B2 MnZn (space group Pm-3m, no. 221), +1.6% (001) biaxial strain
functional: optB88-vdW
net magnetization: 0.00 μB/atom

Hg3 Mg1 Te4 (space group Pm, no. 6)
functional: MACE-MPA-0 (machine-learned potential)
V/N: 36.5 Å^3/atom

h-BN, -2% (0001) biaxial strain
functional: rVV10
average electron effective mass: 0.55 m0

La1 Nb1 O6 Pb2 (space group Pmm2, no. 25), under uniaxial strain of -3% in the [001] direction, other dimensions fixed
functional: GGA-PBEsol
remark: doubtful
orientationally averaged effective hole mass (harmonic average): 0.865 m0

SnGeSi4O12 (space group C2)
functional: GGA-PBE
average electron effective mass: 0.66 m0

rock-salt AgCl (space group Fm-3m), +2.4% biaxial strain in the (111) plane
functional: GFN1-xTB (tight binding)
min. optical phonon freq. at Γ (imag. as negative): 108.9 cm⁻¹

L10 NiCu (space group P4/mmm, no. 123)
functional: GGA-PBE
lattice parameter a: 2.506 Å
c-axis length: 3.610 Å
theoretical density: 8.951 g/cm^3
average nearest-neighbor distance: 2.506 Å

CaHg2Sb2 (space group I4/mmm), at 2 GPa
functional: GGA-PBEsol
remark: doubtful
lattice parameter a: 4.207 Å
c-axis length: 14.82 Å
theoretical density: 8.673 g/cm^3
average nearest-neighbor distance: 3.015 Å
shortest center-to-vertex distance in the Ca coordination polyhedron: 3.311 Å
longest Ca bond length in the first coordination shell: 3.311 Å

GeSiO4 (space group Cmmm), +1% uniaxial strain along [010]
functional: rigid-ion Morse (force field)
strain energy E_s: 1.290 meV/atom
σ (uniaxial, tension positive): 4.599 GPa

Al2 Ga1 In1 O6 (space group R3, no. 146), -1.2% (0001) biaxial strain
functional: PBE+D3(BJ)
calculated smallest direct gap: 3.038 eV

Ga1 In3 S1 Se3 (space group P3m1, no. 156)
functional: PBE+D3(BJ)
average electron effective mass: 0.09 m0

Al4 S3 Se3 (space group P2/m, no. 10)
functional: vdW-DF
remark: doubtful
average electron effective mass: 0.32 m0